Computed values

Formula; System; Theory; Remark; Result
α-cristobalite SiO2(101) slab with 4.9 single Si–OH groups per square nanometer of surface; "reaction La-O-H* + Zr(NMe2)4 → La-O-Zr(NMe2)3* + HNMe2 (next cycle's ligand exchange; following O-H* + LaCp3 → O-La(C5H5)2* + CpH and then O-La(C5H5)2* + H2O → O-La(C5H5)(OH)* + CpH and then O-La(C5H5)(OH)* + H2O → O-La(OH)2* + CpH; the grafted La is bonded to two O and two OH of the surface), 1.63 nm² surface cell"; transition-state theory on r2SCAN+rVV10; "this method missed its lab check on barriers; a barrierless path may exist; a lower path may exist; other bonds change too; the starting surface has a lower form"; "log10 of the rate constant of crossing the barrier in s⁻¹ (from the adsorbed state, 100 °C) 0.8; log10 of the rate constant of crossing the barrier in s⁻¹ (from the adsorbed state, 200 °C) 3.1; log10 of the rate constant of crossing the barrier in s⁻¹ (from the adsorbed state, 300 °C) 4.7; log10 of the rate constant of crossing the barrier in s⁻¹ (from the adsorbed state, 400 °C) 5.8"
(0001) surface of α-Al2O3, hydroxylated with 15.3 bridging OH per nm²; "reaction O-TaCl4* + H2O → O-TaCl3(OH)* + HCl (co-reactant's ligand exchange; following O-H* + TaCl5 → O-TaCl4* + HCl; the grafted Ta is bonded to one O and two OH of the surface), 1.37 nm² surface cell"; transition-state theory on HSE06-D3(BJ)//r2SCAN+rVV10; "r2SCAN+rVV10 missed its lab check on barriers; a higher saddle may lie on the way; a lower path may exist"; "log10 of the rate constant of crossing the barrier in s⁻¹ (from the adsorbed state, 300 °C) 3.2; log10 of the rate constant of crossing the barrier in s⁻¹ (from the adsorbed state, 400 °C) 4.5"
β-Si3N4(0001) with 6.0 × 10¹⁴ OH/cm² and 6.0 × 10¹⁴ NH/cm²; etch step (*N)2(*NH)SiF + HF(g) + HF(g) → (*N)(*NH)SiF2 + *NH + HF(g) (HF breaking the Si-N back bond (to *N), with a second HF as the proton's relay), 1.50 nm² supercell; transition-state theory on HSE06-D3(BJ)//r2SCAN+rVV10 with a ωB97M-V cluster correction; "r2SCAN+rVV10 missed its lab check on barriers; the surface is metastable, as it has a lower form"; "log10 of the rate constant of crossing the barrier in s⁻¹ (from the adsorbed state, 25 °C) -9.9; log10 of the rate constant of crossing the barrier in s⁻¹ (from the adsorbed state, 250 °C) -0.6; log10 of the rate constant of crossing the barrier in s⁻¹ (from the adsorbed state, 600 °C) 4.3"
Ge(100)-2×1 with both atoms of every dimer capped by a single H; reaction Ge-H* + ZrCl4 → Ge-ZrCl3* + HCl (ligand exchange on a hydrogen-ended surface), surface cell area 1.28 nm²; transition-state theory on HSE06-D3(BJ)//r2SCAN+rVV10; "not checked against measurements; the products lie above the transition state"; "log10 of the rate constant of crossing the barrier in s⁻¹ (from the adsorbed state, 300 °C) 1.1; log10 of the rate constant of crossing the barrier in s⁻¹ (from the adsorbed state, 400 °C) 2.9"